Formula  Symmetry  Theory  Mean spin-splitting energy ⟨ΔE⟩ at EF (r²SCAN) [meV]
TaAs  I41md  r²SCAN with spin-orbit coupling  180